* AgAlTe2 in I-42d, (110) surface, ending in Te over AgAl: r²SCAN+rVV10 perpendicular relaxation of the outermost tellurium atoms away from the slab's central plane 0.48 Å
* Na3GaF6 in P21/c, (010) surface, ending in F over F: r2SCAN perpendicular relaxation of the outermost fluorine atoms away from the slab's central plane -0.17 Å
* NiCu3 in Pmmm, (001) surface, ending in half a plane of Cu over Cu and Ni: r2SCAN perpendicular relaxation of the outermost copper atoms away from the slab's central plane -0.17 Å
* Sc₂Ni₂Sn (201) in #127, top layer Ni, then Sc: r2SCAN perpendicular relaxation of the outermost nickel atoms away from the slab's central plane -0.27 Å
* TaSi2 in I4/mmm, (110) surface, ending in TaSi2 over TaSi2: r2SCAN perpendicular relaxation of the outermost tantalum atoms away from the slab's central plane -0.03 Å, perpendicular relaxation of the outermost silicon atoms away from the slab's central plane -0.04 Å
* Na₃Ca₃AlP₄ (11-20) in #186, top layer Na (out of NaCaP), then CaP (out of NaCaP) and NaCaAlP₂: r2SCAN perpendicular relaxation of the outermost sodium atoms away from the slab's central plane -0.14 Å
* SrAgTeF (102) in #129, top layer AgF, then Te: r2SCAN perpendicular relaxation of the outermost silver atoms away from the slab's central plane -0.56 Å, perpendicular relaxation of the outermost fluorine atoms away from the slab's central plane -0.17 Å
* Li7Sn2 in Cmmm, (100) surface, ending in 2 Li over Li3Sn: r2SCAN perpendicular relaxation of the outermost lithium atoms away from the slab's central plane -0.05 Å
* BaSi (barium monosilicide) in #63, (110) surface plane, top layer Ba, then Si: r2SCAN perpendicular relaxation of the outermost barium atoms away from the slab's central plane 0.03 Å
* Zr₂Sn (001) in #62, top layer Zr, then Sn: r2SCAN perpendicular relaxation of the outermost zirconium atoms away from the slab's central plane -0.38 Å
* YWC2 in Pnma, (101) surface, ending in Y over C and Y: r2SCAN perpendicular relaxation of the outermost yttrium atoms away from the slab's central plane -0.22 Å
* CaCuBi (10-10) in #194, top layer a half-occupied layer of Ca, then CuBi: r²SCAN+rVV10 perpendicular relaxation of the outermost calcium atoms away from the slab's central plane -0.35 Å
* TiGeTe₆ (20-1) in #12, top layer Te, then Te and Te: r²SCAN+rVV10 perpendicular relaxation of the outermost tellurium atoms away from the slab's central plane 0.03 Å
* YPt₃P (100) in #99, top layer a half-occupied layer of YPt, then Pt₂P: r2SCAN perpendicular relaxation of the outermost yttrium atoms away from the slab's central plane -0.23 Å, perpendicular relaxation of the outermost platinum atoms away from the slab's central plane -0.03 Å
* Ta9VO25 in I-4, (100) surface, ending in half a plane of O over TaO2: r2SCAN perpendicular relaxation of the outermost oxygen atoms away from the slab's central plane -0.10 Å
* Rb2PdC2 in P-3m1, (21-30) surface, ending in Rb over PdC2: r2SCAN perpendicular relaxation of the outermost rubidium atoms away from the slab's central plane -0.04 Å
* ordered TiGe₀.₂₅Si₀.₇₅ (014) in #11, top layer GeSi₃, then 4 Ti: r2SCAN perpendicular relaxation of the outermost germanium atoms away from the slab's central plane 0.18 Å, perpendicular relaxation of the outermost silicon atoms away from the slab's central plane 0.10 Å
* Ru₂P (diruthenium phosphide) in #62, (001) surface plane, top layer Ru, then P: r2SCAN perpendicular relaxation of the outermost ruthenium atoms away from the slab's central plane -0.15 Å
* enargite Cu₃AsS₄ (110), top layer CuS, then CuS and CuS: r2SCAN perpendicular relaxation of the outermost copper atoms away from the slab's central plane -0.57 Å, perpendicular relaxation of the outermost sulfur atoms away from the slab's central plane 0.06 Å
* RbCrI₃ (110) in #15, top layer RbI, then Rb: r²SCAN+U+rVV10 perpendicular relaxation of the outermost rubidium atoms away from the slab's central plane -0.43 Å, perpendicular relaxation of the outermost iodine atoms away from the slab's central plane 0.04 Å
* CdSb-type zinc monoantimonide (001), top layer Zn, then Sb: r2SCAN perpendicular relaxation of the outermost zinc atoms away from the slab's central plane -0.88 Å
* BaPt (0001) in #194, top layer a half-occupied layer of Pt, then Ba: r2SCAN perpendicular relaxation of the outermost platinum atoms away from the slab's central plane -0.30 Å
* Bi₂OS₂ (40-1) in #12, top layer a half-occupied layer of Bi, then S (out of OS), O (out of OS), a half-occupied layer of Bi and S: r²SCAN+rVV10 perpendicular relaxation of the outermost bismuth atoms away from the slab's central plane -0.34 Å
* Mg2ZnTe3 in Cc, (010) surface, ending in MgZnTe2 over MgTe: r²SCAN+rVV10 perpendicular relaxation of the outermost magnesium atoms away from the slab's central plane -0.47 Å, perpendicular relaxation of the outermost tellurium atoms away from the slab's central plane 0.19 Å, perpendicular relaxation of the outermost zinc atoms away from the slab's central plane -0.57 Å